DFT results

LDA run on rhombohedral Al5Mo (R-3c) (remark: doubtful: it includes the strain energy of another functional's geometry) finished: ΔE relative to P321 = 2.20 meV per atom